{"compound": "2H-molybdenum(IV) sulfide", "system": "Ta_{Mo}–N_{S} center, 2H polytype, lattice fixed to experiment, defect charge 0, point group Cs", "method": "GGA-PBEsol", "average distance between the defect N atom and 2 neighboring Mo atoms [Å]": 1.992}